Computed values

Within r²SCAN, Nb<sub>7</sub>O<sub>21</sub>Sr<sub>6</sub> in R-3 is found to have a formation energy of -3.12 eV per atom.
Within r²SCAN, Ag<sub>2</sub>Ba<sub>2</sub>In in C2/m is found to have a formation energy of -0.34 eV per atom.
Within r²SCAN, As<sub>4</sub>Co<sub>2</sub>Hf<sub>2</sub>Pd<sub>2</sub>Ti in Pm is found to have a formation energy of -0.73 eV per atom.
Cs2Rb2RhO4 in C2/m was studied in r²SCAN, where its formation energy equals -1.27 eV per atom.
Within r²SCAN, Mo<sub>2</sub>V<sub>7</sub>W<sub>2</sub> in C2/m is found to have a formation energy of -0.08 eV per atom.
AsLa<sub>2</sub>Rh<sub>3</sub> in R-3m was studied in r²SCAN, where its formation energy equals -0.91 eV per atom.
Within r²SCAN, PdY<sub>2</sub>Zn<sub>7</sub> in P-4m2 is found to have a formation energy of -0.42 eV per atom.
Ce<sub>3</sub>O<sub>8</sub>U in R-3m was studied in r2SCAN+U, where its formation energy equals -3.77 eV per atom.